Computed values

At the HSE06 on r2SCAN geometries level, an O atom (bonded to 1 In and 2 Ga; 3.39 Å from the defect) at an O vacancy holding two H (charge +2; as one H on metal and a hydroxyl; the missing O was bonded to 3 In and 1 Zn; nearest metals Zn at 1.7 Å, In at 2.2 Å, In at 2.3 Å, In at 2.5 Å and Zn at 3.0 Å) in amorphous form of InGaZnO₄ (remark: such values missed their lab check; a learned potential made the glass) shows a C_Q (e²qQ/h) of ¹⁷O of 4.76 MHz.